Computed values

Calculations on one impact of a neutral 14.3 eV Xe atom on clean Pt(111) surface (incidence angle 45° from the surface normal, impact parameters 1.40 and 1.12 Å to two top-layer Pt atoms, slab at 0 K, depth measured from the topmost host atom, positive inward) with r2SCAN molecular dynamics (remark: one trajectory, not a mean) yield an E$_{k}$(slab) after 1.3 fs of 0.00 eV, an E$_{k}$(slab) after 16.5 fs of 0.00 eV, an E$_{k}$(slab) after 30.6 fs of 0.00 eV, an E$_{k}$(slab) after 44.8 fs of 0.00 eV, an E$_{k}$(slab) after 59 fs of 0.01 eV and an E$_{k}$(slab) after 73.7 fs of 0.06 eV.
With r2SCAN molecular dynamics, we obtain for one impact of a neutral 25 eV Ar atom on F-passivated 2×1 Si(100) surface with each dimer atom capped by a single F (incident along the normal, aimed at a point 0.1 Å from the highest atom, which is F, on a line that passes 0.11 Å from F 1.5 Å above the top and 0.60 Å from Si at the top, slab at 0 K, depths below the host's highest atom, negative above it) (remark: one trajectory, not a mean) an E$_{k}$(slab) after 1.2 fs of 0.00 eV, an E$_{k}$(slab) after 7.1 fs of 0.00 eV, an E$_{k}$(slab) after 13.1 fs of 0.08 eV, an E$_{k}$(slab) after 19.9 fs of 3.78 eV, an E$_{k}$(slab) after 21.6 fs of 6.24 eV and an E$_{k}$(slab) after 47 fs of 18.62 eV.
With r2SCAN molecular dynamics, we obtain for one impact of a neutral 8 eV He atom on clean W(100) surface (target at 0 K, bombarded at normal incidence, line of incidence 1.86 and 1.99 Å from two W atoms in the top surface plane, depth zero at the highest host atom, negative on the vacuum side) (remark: one trajectory, not a mean) an E$_{k}$(slab) after 22.8 fs of 0.14 eV, an E$_{k}$(slab) after 26.6 fs of 0.30 eV, an E$_{k}$(slab) after 40.8 fs of 0.82 eV, an E$_{k}$(slab) after 49.3 fs of 0.77 eV, an E$_{k}$(slab) after 53 fs of 0.68 eV and an E$_{k}$(slab) after 60.2 fs of 0.48 eV.